V6FeGe [No. 200] by AM05 -> DOS near EF (about ±0.2 eV) 0.923 states/eV per atom
Zr4WC5 [No. 166], +1% biaxial strain in the (0001) plane by r2SCAN -> DOS near EF (about ±0.2 eV) 0.214 states/eV per atom, E_strained − E_unstrained 3.884 meV/atom, average in-plane stress (tensile positive) 5.047 GPa
AuAl [No. 166] by r2SCAN -> DOS near EF (about ±0.2 eV) 0.323 states/eV per atom, Fermi-surface average of vF 11.15 10⁵ m/s, energy per atom referenced to the Cmmm structure -12.67 meV/atom
KLaFeTaO6 [F-43m] by vdW-DF-C09 -> DOS near EF (about ±0.2 eV) 0.243 states/eV per atom, near-EF spin polarization 7.50 %, maximum local spin moment 3.852 μ_B
CrSeO6 [No. 99] by PBEsol -> DOS near EF (about ±0.2 eV) 0.263 states/eV per atom
PtNi3SiGe3 [No. 6] by MS2 -> DOS near EF (about ±0.2 eV) 0.300 states/eV per atom
CoAl3 [P4/mmm] by r²SCAN+rVV10 -> DOS near EF (about ±0.2 eV) 0.394 states/eV per atom, Fermi-surface average of vF 6.273 10⁵ m/s
CoCuMo2 [No. 123] by PBE -> DOS near EF (about ±0.2 eV) 0.997 states/eV per atom, Fermi-surface average of vF 3.502 10⁵ m/s
Cu2FeGeTe4 [No. 121], at 4 GPa by rVV10 -> DOS near EF (about ±0.2 eV) 0.474 states/eV per atom, near-EF spin polarization -23.26 %, maximum local spin moment 2.532 μ_B
CuS [No. 186] by LDA -> DOS near EF (about ±0.2 eV) 0.707 states/eV per atom, Fermi-surface average of vF 4.725 10⁵ m/s, energy per atom referenced to the P63/mmc structure 32.40 meV/atom
RuPdNi2Ge4 [Pm], -1.5% biaxial strain in the (001) plane by PBEsol -> DOS near EF (about ±0.2 eV) 0.298 states/eV per atom, E_strained − E_unstrained 4.907 meV/atom, average in-plane stress (tensile positive) -3.624 GPa
ordered Ta0.5Nb0.5S1.5Se0.5 [No. 156] by r²SCAN+D3(BJ) -> DOS near EF (about ±0.2 eV) 0.829 states/eV per atom
HfSi [Fm-3m] by PBEsol -> DOS near EF (about ±0.2 eV) 0.270 states/eV per atom, Fermi-surface average of vF 4.430 10⁵ m/s
Ru2Rh [No. 63] by r2SCAN -> DOS near EF (about ±0.2 eV) 0.815 states/eV per atom
Sr2TiRuO6 [No. 123], at 4 GPa by PBEsol -> DOS near EF (about ±0.2 eV) 0.354 states/eV per atom
SnC3 [No. 44] by PBEsol -> DOS near EF (about ±0.2 eV) 0.227 states/eV per atom
AlSb [No. 225], on the lattice of InSb by PBEsol -> DOS near EF (about ±0.2 eV) 0.689 states/eV per atom, Fermi-surface average of vF 8.420 10⁵ m/s
LiRuZn2 [No. 225] by WC -> DOS near EF (about ±0.2 eV) 0.469 states/eV per atom, Fermi-surface average of vF 5.004 10⁵ m/s
ordered Ge0.125Si0.875 [No. 146] by LDA -> DOS near EF (about ±0.2 eV) 0.103 states/eV per atom
W2MoSi6 [No. 12], +1% biaxial strain in the (010) plane by LDA+SOC -> DOS near EF (about ±0.2 eV) 0.096 states/eV per atom
MoWO5 [No. 38] by PBE -> DOS near EF (about ±0.2 eV) 0.317 states/eV per atom
rock salt TaC by PBEsol -> DOS near EF (about ±0.2 eV) 0.312 states/eV per atom, Fermi-surface average of vF 9.634 10⁵ m/s, Hill shear modulus 229.1 GPa, VRH Young's modulus 563.0 GPa, C11 775.4 GPa, C12 131.6 GPa [experimental value: shear modulus = 220 GPa (B1, 300 K), Young's modulus = 560 GPa, C11 = 595 GPa (B1, single crystal, ultrasonics), C12 = 150 GPa (B1, single crystal, neutron data)]
Ta2WMo2 [No. 69], -1.6% uniaxial strain along [001] by PBEsol -> DOS near EF (about ±0.2 eV) 0.544 states/eV per atom, E_strained − E_unstrained 3.607 meV/atom, uniaxial stress (tension positive) -4.423 GPa
Ru2Co [No. 69] by optB86b-vdW -> DOS near EF (about ±0.2 eV) 1.628 states/eV per atom, Fermi-surface average of vF 3.345 10⁵ m/s, near-EF spin polarization -13.66 %, maximum local spin moment 1.587 μ_B
PtMn2 [No. 71], on the lattice of PtNi2 by PBEsol -> DOS near EF (about ±0.2 eV) 1.414 states/eV per atom, Fermi-surface average of vF 2.751 10⁵ m/s, near-EF spin polarization -3.90 %, maximum local spin moment 0.760 μ_B
MnFePtNi [No. 47], -1% biaxial strain in the (100) plane by revPBE (remark: not the ground state) -> DOS near EF (about ±0.2 eV) 1.158 states/eV per atom, near-EF spin polarization 11.10 %, maximum local spin moment 2.937 μ_B
Ga2NI [No. 187] by LDA -> DOS near EF (about ±0.2 eV) 0.159 states/eV per atom
Ni2Cu [I4/mmm], -1% biaxial strain in the (001) plane by PBEsol -> DOS near EF (about ±0.2 eV) 1.377 states/eV per atom, Fermi-surface average of vF 2.294 10⁵ m/s, near-EF spin polarization -68.84 %, maximum local spin moment 0.464 μ_B, E_strained − E_unstrained 1.565 meV/atom, average in-plane stress (tensile positive) -2.347 GPa
LaAgZn [P-6m2] by RPBE -> DOS near EF (about ±0.2 eV) 0.804 states/eV per atom
Sc3SnC [No. 221] by r2SCAN -> DOS near EF (about ±0.2 eV) 0.480 states/eV per atom
L12 PdCu3 [Pm-3m], +2% biaxial strain in the (001) plane, other dimensions held by WC+SOC -> DOS near EF (about ±0.2 eV) 0.388 states/eV per atom, Fermi-surface average of vF 6.712 10⁵ m/s
L12 VIr3, on the lattice of TaIr3 by LDA -> DOS near EF (about ±0.2 eV) 0.614 states/eV per atom, Fermi-surface average of vF 4.410 10⁵ m/s